DFT results

monoclinic O2Zr (space group P2_1/c), Cl(O), on the 4e site with 3 Zr + 1 O neighbours at a mean 2.21 Å; r2SCAN; shortest Cl–Zr separation, defect charge 0: 2.41 Å; displacement of Cl from the lattice site in charge state 0: 0.64 Å